Simulation summary

When AgHg₂InSe₄ [I4̄2m] is calculated with DFT-PBEsol, the formation energy from the elements is -0.29 eV atom⁻¹.
We ran vdW-DF2 on TiPtZn [Cmcm] and found that its formation energy from the elements is -0.75 eV atom⁻¹.
We ran PBEsol+D3 on RbCsTe [P4/nmm] and found that its formation energy from the elements is -1.11 eV atom⁻¹.
When TiAu2Al [Fm-3m] is calculated with DFT (LDA), the formation energy from the elements is -0.52 eV atom⁻¹.